compound	space group	system	functional	result
TaPtSe4	P2/m	on the lattice of VPtSe4	vdW-DF-cx	DOS within ~0.2 eV of E_F 0.574 states/eV per atom
BiLiCs₂Cl₆	P4/mmm	-	HSE06@PBE	theoretical lowest direct band-gap energy E_dir 2.053 eV